Computed values

DFT-PBEsol gives CoNiFe in Imm2 (remark: without LO-TO splitting) an ω_max(Γ) of 273 1/cm.

DFT-r2SCAN predicts that Zn3CdIn2P2N8 in P1 has an orientationally averaged effective hole mass (harmonic average) of 1.019 mₑ, a maximum phonon frequency at Γ (simulation cell) of 923.9 1/cm and a mixing enthalpy with respect to Pmn21 Zn2InPN4 and Pmn21 Cd2InPN4 of 12.91 meV/atom.

MS0 predicts that Pt2AuZn3 intermetallic in P4/mmm has a volume of 14.2 Å³/atom.

DFT-PBEsol predicts that ZrNI in P4/nmm has a calculated energy gap of 1.66 eV.

DFT-r2SCAN gives Nb2Pt3 intermetallic in I4/mmm a volume of 16.6 Å³/atom.

PET-MAD-S 1.6 (machine-learned potential) gives alpha-CW (-3% biaxial strain in the (11-20) plane) an E(ε) − E(0) of 47.82 meV/atom and an average in-plane stress (tensile positive) of -24.70 GPa.

DFT-PBEsol predicts that tin zirconium fluoride (SnZrF6) in Fm-3m has a Poisson's ratio from the Hill-averaged bulk and shear moduli of 0.371.

AM05 gives infinite-layer CuO2Sr (+6.75% shear strain between [110] and [001]) a density of states within about 0.2 eV of the Fermi energy of 0.179 states/eV per atom, an average vF of 6.719 10⁵ m/s, an E(ε) − E(0) of 9.785 meV/atom and a shearing stress of 3.554 GPa.

AM05 predicts that YAg intermetallic in Cmcm has a calculated energy gap of 0.00 eV. In experiments on YAg (B2 (CsCl type), Pm-3m), the band gap is 0 eV (a metal, no gap).

PET-MAD-S 1.6 (machine-learned potential) predicts that Ag2AlAsS4 in P1 has a compression modulus of 40 GPa.

DFT-HSE06 predicts that MgSiP2O8 in C2/m has a calculated energy gap of 6.92 eV.

DFT-r2SCAN gives ZrAg5 intermetallic in P-62m an out-of-plane (c-axis) ρλ product of 14.77 10⁻¹⁶ Ω m².